Calculated properties

Crystal & Space group & Case & Functional & Remark & Result \\
\hline
Cu(P(CH3)3)(acac) adsorbed on Al-terminated θ-CuAl2(001) precovered with 2.7 CH3CH(CH2)CH3 per nm² & - & 1.83 nm² cell, acac: acetylacetonate & RPBE//rev-vdW-DF2 & the same calculation in rev-vdW-DF2 missed its lab check on clean surfaces; the surface itself rearranges; a bond is so stretched that an adsorbate may be little more than its pieces; the layer rearranges into a higher form than its reference, and a lower one may exist; an adsorbed state may be short-lived; it may split as it lands; the search may have missed a lower arrangement of the layer & binding energy to the surface (negative if bound) -0.15 eV; coverage-induced change in adsorption energy from the clean surface (positive if weaker) 1.61 eV \\
non-crystalline In₂O₃ & - & O atom (bonded to 4 In; 3.87 Å from the defect) at interstitial H (charge -1; as a hydroxyl; nearest metals In at 2.6 Å, In at 2.7 Å, In at 2.8 Å, In at 3.5 Å and In at 3.6 Å) & r2SCAN & such values missed their lab check; a learned potential made the glass; the structure isn't a minimum in HSE06; it may ionize in a larger cell; metals trap two of the electrons, and in HSE06 such forms are almost never as stable as charge +1; includes a lasting rearrangement of the glass & C_Q(¹⁷O) 2.39 MHz; quadrupolar asymmetry parameter ηQ 0.29 \\
thermal ALD of HfSi on Si-terminated HfSi(210) (axes b < c < a) from HfCpCl3, then Si3H8 & - & doses: 10 Pa for 2 s then 100 Pa for 10 s, with 5 s purges & a mean-field microkinetic model on optB88-vdW//rev-vdW-DF2 (worse than guessing on published processes) & this model missed its lab check; the model has no sink for the precursor's carbon, so any that stays limits growth; no growth of HfSi, with solid C favoured; that may be false, as this functional puts deposition too far uphill & net areal density of Hf atoms added per cycle at 300 °C 0.00 atoms/nm²; net areal density of Si atoms added per cycle at 300 °C 0.00 atoms/nm²; net areal density of Hf atoms added per cycle at 400 °C 0.00 atoms/nm²; net areal density of Si atoms added per cycle at 400 °C 0.00 atoms/nm² \\
P21/c HfO₂ with 12.5% La on the cation sublattice, 3.12% compensating vacancies on the O sublattice and sequential dopant filling of adjacent (010) cation planes (indexed in the polar cell) & - & Hf₂₈La₄O₆₂ periodic cell, no epitaxial constraint, relaxed lattice & r2SCAN+rVV10 & - & mass density ρ 9.568 g cm⁻³; ω_eff of the polar phonons 311 cm⁻¹ \\
amorphous indium gallium oxide with an atomic In:Ga ratio of 1:5 & - & Ga atom (bonded to 5 O at 1.88 to 1.99 Å), quenched structure 8, no defects & r2SCAN with semicore states & such values missed their lab check; a learned potential made the glass & ⁷¹Ga quadrupolar coupling constant C_Q 32.1 MHz \\
reaction AlH(CH3)2* → AlH(CH3)* + CH3* on Al-terminated RuAl(100) precovered with 3.1 (Cp) per nm² & - & simulation cell of 1.61 nm² in the surface plane & RPBE//rev-vdW-DF2 & this method puts whole depositions too far uphill; an adsorbed state may be short-lived & energy of reaction with all species adsorbed separately 0.36 eV \\
reaction Co(tmeda)Cl2* → Co(CH3N(CH2)CH2CH2N(CH3)CH3)Cl2* + H* on Co/Si-terminated CoSi(100) precovered with 10.2 H per nm² & - & 1.56 nm² cell, tmeda: tetramethylethylenediamine & r2SCAN+rVV10//rev-vdW-DF2 & the same calculation in rev-vdW-DF2 missed its lab check on clean surfaces' barriers; the clean surface was searched harder than the layer; the slab's lower magnetic state isn't used; it binds differently on the clean surface & transition-state energy relative to that on the clean surface, both referenced to the gas phase 2.88 eV \\
α-cristobalite SiO₂(101) with 4.9 Q³ silanols/nm² & - & C atom (in a molecule with no bond to the surface; bonded to 2 H, N and C; one of 2 alike) of intact adsorbed SiH3(NEt2), at a coverage of 0.61/nm² & PBEsol ΔSCF on r2SCAN+rVV10 geometries & not checked against measurements & core-level C 1s binding-energy shift (relative to C bonded to 2 H, N and C in gaseous SiH3(NEt2)) -0.29 eV \\
diffusion of N within the plane of the Σ3 (112)/[11̄0] symmetric tilt GB of FCC Cu & - & - & RPBE & the same calculation in r2SCAN missed its lab check & segregation energy relative to the most stable site in bulk Cu (negative = favourable) -0.29 eV \\
h-BN & P63/mmc & B on N's site next to N on B's site, at the measured lattice, charge +1, spin 1/2, about Cs symmetry, nucleus: N with 1 N at 1.34 Å and 2 B at 1.45 to 1.54 Å, with the most spin & r2SCAN on HSE06 geometries & - & atomic spin population (Voronoi partitioning) 0.319 electrons \\
monoclinic ZrO2 & P21/c & Se on O's site, charge +3, spin 1/2, on the O site with 3 Zr at a mean 2.09 Å, about C1 symmetry, nucleus: O with 3 Zr at 2.07 to 2.18 Å, 2.49 Å from the atom with the most spin & HSE06 & this charge is never the stable one & PAW-sphere p spin population of the atom 0.113 electrons \\
α-Al₂O₃ & - & interstitial nitrogen atom (Nᵢ), spin magnetic moments of 1 and 0 μB in charge states 0 and -1, respectively, metastable in charge state -1 & HISS & from an extrapolated curve; such barriers missed their lab check, and real ones can be far lower & classical hole capture barrier at charge -1 from the configuration coordinate diagram 1.42 eV \\